First-principles data

Task: estimate the r2SCAN+rVV10 result for AgIn (#166) ((0001)-plane biaxial strain: +2%).
Answer: N(E) within ~0.2 eV of E_F 0.341 states/eV per atom

Q: What does DFT (PBEsol) give for Ag2AlBa (#166)?
A: The N(E) within ~0.2 eV of E_F is 0.551 states/eV per atom and the average band velocity magnitude at E_F is 5.765 10⁵ m/s.

Q: What does DFT (PBEsol) give for NbLi (Pmma)?
A: The N(E) within ~0.2 eV of E_F is 0.840 states/eV per atom and the average band velocity magnitude at E_F is 3.874 10⁵ m/s.

Q: What does r2SCAN meta-GGA give for SrIn2Si2 (I4/mmm) (on the lattice of SrAg2Si2)?
A: The N(E) within ~0.2 eV of E_F is 0.460 states/eV per atom.

Q: What does DFT-LDA give for AgCuPtSn (F-43m)?
A: The N(E) within ~0.2 eV of E_F is 0.319 states/eV per atom and the average band velocity magnitude at E_F is 10.22 10⁵ m/s.

Q: What does PBE+D3(BJ) give for Hf2Se5TeZr (#8) ((100)-plane biaxial strain: +1.5%) (remark: doubtful)?
A: The N(E) within ~0.2 eV of E_F is 0.086 states/eV per atom.

Q: What does DFT (PBEsol) give for TaNb3As2P2 (Pmm2) (remark: doubtful)?
A: The N(E) within ~0.2 eV of E_F is 0.107 states/eV per atom.

Task: estimate the DFT (PBE) result for AuSbSeTe (#160).
Answer: N(E) within ~0.2 eV of E_F 0.335 states/eV per atom

Q: What does DFT (PBEsol) give for CaF2-type platinum dialuminide?
A: The N(E) within ~0.2 eV of E_F is 0.388 states/eV per atom and the average band velocity magnitude at E_F is 10.03 10⁵ m/s.

Task: estimate the DFT (PBE) result for Ba2Ti2N3F3 (Cm) (+1.6% biaxial strain in the (010) plane).
Answer: N(E) within ~0.2 eV of E_F 0.256 states/eV per atom, strain-induced change in total energy 2.995 meV/atom and mean in-plane stress σ_∥ (positive = tensile) 2.007 GPa

Task: estimate the DFT (PBEsol) result for α-ditantalum carbide ((0001)-plane biaxial strain: -0.5%) (remark: doubtful: the k-mesh, or the interpolation on it, may be too coarse).
Answer: N(E) within ~0.2 eV of E_F 0.230 states/eV per atom and average band velocity magnitude at E_F 4.007 10⁵ m/s

Q: What does DFT (PBEsol) give for rock-salt hafnium(III) nitride (#225)?
A: The N(E) within ~0.2 eV of E_F is 0.310 states/eV per atom and the average band velocity magnitude at E_F is 10.76 10⁵ m/s.